First-principles data

Compound; Space group; System; Method; Remark; Result
MgPb₃O₄; I4mm; +2.25% biaxial strain in the (001) plane, other dimensions held; LDA; -; "E(ε) − E(0) 9.501 meV per atom; avg. in-plane stress (+ = tension) 3.512 GPa"
Mg₃SiO₅; R3m; -; HSE06@PBE; -; calculated band-gap energy 4.1 eV
VTaNbC₃; P3m1; -; r2SCAN; -; mean atomic volume 10 Å³ per atom
Al₂NCl; -; 2D form, +1.5% biaxial strain in its plane; PBEsol; -; IP 5.4 eV
Ba₁₀InAl₁₀Sb; Pmm2; -; r2SCAN; -; average DOS within approximately ±0.4 eV of the Fermi level 0.453 states/eV per atom
Y3Sc2Al3N8; Cm; -; r2SCAN; -; mean atomic volume 12 Å³ per atom
Mg4ReN4; P-43m; -; MACE-MPA-0 (machine-learned potential); without LO-TO splitting; highest Γ-point phonon frequency 526 cm-1
ZnSnO₃; R32; -; LDA; doubtful: it includes the strain energy of another functional's geometry; ΔHf -1.9 eV per atom